First-principles data

PBEsol on rescaled r2SCAN geometries run on gallium nitride (space group P6₃mc, #186), brittle cleavage along a (101̄0) sheet of Sc solutes occupying Ga lattice sites, B4 structure, planar density of scandium atoms 1.51/nm², equivalent to 1 in 4 primitive cells of the plane, zero net cell charge, atomic layers 1.84 Å apart at the cleavage plane, each half ending in Ga and N (remark: not checked against measurements) finished: change in relaxed ideal work of fracture per Sc atom (energy at the new surface minus that in the bulk, negative if embrittling) = -0.46 eV, relative change in relaxed W_sep vs. the pure crystal = -3.2 %, relaxed work of separation W_sep (both surfaces combined) = 3.43 J/m^2